The complex formed by a nitrogen-for-oxygen substitution and a nitrogen-for-oxygen substitution in rutile tin(IV) oxide (space group P42/mnm) (charge state +1, total spin 1/2, approximate point group C1) was studied in HSE06 (remark: this charge is never the stable one), where its integrated spin density summed over all N sites equals 0.85 electrons, its integrated spin density summed over all O sites equals 0.11 electrons and its integrated spin density summed over all Sn sites equals 0.04 electrons.

A scandium-for-silicon substitution in β-trisilicon tetranitride (space group P63/m) (charge state 0, total spin 1/2, point group approx. Cs) was studied in PBEsol on HSE06 geometries, where its integrated spin density summed over all N sites equals 1.00 electrons, its integrated spin density summed over all Sc sites equals 0.00 electrons and its integrated spin density summed over all Si sites equals 0.01 electrons.

N on O's site next to Ti on Zr's site in monoclinic ZrO2 (space group P21/c) (charge 0, spin 1/2, on the O site with 3 Zr at a mean 2.09 Å, about C1 symmetry) was studied in r²SCAN on HSE06 geometries (remark: this charge is never the stable one), where its integrated spin density summed over all N sites equals 0.83 electrons, its integrated spin density summed over all O sites equals 0.20 electrons, its integrated spin density summed over all Ti sites equals -0.03 electrons and its integrated spin density summed over all Zr sites equals -0.01 electrons.

Within DD-PBE0 on HSE06 geometries, interstitial nitrogen in zinc monoxide (charge state 0, total spin 1/2, point group approx. Cs) is found to have an integrated spin density summed over all N sites of 0.74 electrons, an integrated spin density summed over all O sites of 0.21 electrons and an integrated spin density summed over all Zn sites of 0.04 electrons.